DFT results

1. ordered InP0.5As0.5 [Pca21]: AM05 (remark: doubtful: it includes the strain energy of another functional's geometry) ΔE_f -0.1 eV/atom
2. Hg3AgPd3 [C2/m]: BEEF-vdW ΔE_f 0.0 eV/atom